Simulation summary

DFT (PBEsol) run on monolayer SiGeSeTe adopting the SnS structure, with Si and Te located above Ge and Se, in a form with the polar displacement along the diagonal, on its own relaxed lattice (remark: not checked against measurements; the gap closes, so it's sensitive to the k-mesh) finished: total-energy difference E − E(polar) = 7.67 meV per 4-atom cell